## V2Rh3 in #71, (001) surface, 20.6 Å film
HSEsol results
remark: doubtful: it includes the strain energy of another functional's geometry
surface formation energy: 2.5 J m-2

## SrMg2Zn2 in I4/mmm, (100) surface, 13.3 Å film
DFT (r2SCAN) results
surface formation energy: 0.8 J m-2